amorphous InGaZnO4 of low density (5.53 g/cm³), In atom (bonded to 5 O at 2.07 to 2.21 Å), defect-free, quenched sample 3 / HSE06 on r2SCAN geometries (remark: such values missed their lab check, which had only other elements; a learned potential made the glass) / quadrupole coupling constant C_Q of ¹¹⁵In: 326 MHz